aqueous species Fe(C6H4O2)2(H2O)2⁻, distorted octahedral, sextet, ligand bound by 4 phenolic O; ligand, in any protonation state: catecholate by B3LYP-D4/C-PCM with no outer waters -> shortest bond length from Fe to the ligand's phenolic O 1.986 Å, longest bond length from Fe to the ligand's phenolic O 1.994 Å, shortest Fe–O(aqua) bond length 2.228 Å, longest Fe–OH2 bond length 2.234 Å